Simulation summary

Task: estimate the r²SCAN result for Hf3ZrSe8 (C2/m).
Answer: mean distance d_avg of the 3 nearest atoms from the Se site 2.666 Å

Task: estimate the r²SCAN+D3(BJ) result for NbSe2 (C2/m).
Answer: mean distance d_avg of the 3 nearest atoms from the Se site 2.598 Å

Q: What does r²SCAN give for AgAuSe₂ (C2/m)?
A: The mean distance d_avg of the 3 nearest atoms from the Se site is 2.523 Å.

Q: What does r²SCAN+rVV10 give for NbWSe₄ (Cm)?
A: The mean distance d_avg of the 3 nearest atoms from the Se site is 2.591 Å.